Simulation summary

hexagonal Ga₅BN₆ (P-62m, hexagonal)
functional: GLLB-SC
electron effective mass: 0.27 m_e

BaCaZn2Ga2 (P-3m1), neutral Ba vacancy, 24-atom cell, from the pure elements
functional: PET-OMAD-S (machine-learned potential)
formation energy: 2.24 eV

wolframite-type ScNbO4 (P2/c), Re substituting for Nb, 12.5% Re
functional: DFT (PBEsol)
net spin moment of the cell: 2 μB
largest spin moment on one atom: 0.941 μB

rhombohedral palladium monotelluride (PdTe) (R-3m, rhombohedral)
functional: rVV10
density of states within about 0.4 eV of the Fermi level: 0.564 states/eV per atom

rhombohedral HgB₂SnO₆ (R-3, rhombohedral), neutral vacancy on the B sublattice (V_{B}), 40-atom supercell
functional: DFT (r2SCAN)
mean outward shift of the defect site's first shell of neighbours: 0.019 Å
largest shift of a host atom: 0.070 Å

rhombohedral Ba₃CaNi (R-3m, rhombohedral), Cu dopant on a Ni site (Cu_{Ni}), substitution level 1/7
functional: HISS
density of states within about 0.4 eV of the Fermi level: 0.729 states/eV per atom

Ni3Sn2Sb2 (Cm)
functional: DFT (r2SCAN)
calculated band gap: 0.00 eV

In2PSb (Cm)
functional: vdW-DF3-opt1
remark: doubtful: it includes the strain energy of another functional's geometry
formation energy: -0.12 eV/atom